Simulation summary

the aqueous equilibrium [Sc(SO4)(H2O)5]⁺ + H2O ⇌ [Sc(SO4)(OH)(H2O)5] + H⁺, ligand, in any protonation state: sulfate by ωB97M-V/SMD//B3LYP-D4 with no outer waters and a literature proton hydration energy (remark: this method missed its lab check; the method's mean absolute error on like measurements is 4.1 log units) => pKa value at 25 °C 5.4, ΔG°_rxn(25 °C) 31.0 kJ/mol
zinc-blende SiGe (F-43m), Nb on Si's site, an ordered alloy, in its lowest form at each charge by DD-r2SCAN (remark: not checked against measurements) => isotropic elastic dipole in charge state -1 with the Fermi level at the VBM (positive for lattice expansion) 6.2 eV
reaction Al(CH3CH(CH2)CH3)2(acac)* → Al(CH3CH(CH2)CH3)(acac)* + CH3CH(CH2)CH3* on Al-terminated NiAl(100), acac: acetylacetonate by RPBE//rev-vdW-DF2 (remark: this method puts whole depositions too far uphill) => reaction energy with each species adsorbed separately -0.80 eV
amorphous oxide of In and Zn in the atomic ratio 2:1, In atom (bonded to 5 O; to 6 O without the defect; 2.61 Å from the defect) at an O vacancy (charge +2; the missing O was bonded to 3 In and 1 Zn; nearest metals In at 2.3 Å, In at 2.5 Å, In at 2.6 Å, In at 2.8 Å and Zn at 2.9 Å) by LAK on r2SCAN geometries (remark: such values missed their lab check, which had only other elements; a learned potential made the glass; includes a lasting rearrangement of the glass) => ¹¹⁵In NQCC (C_Q) 192 MHz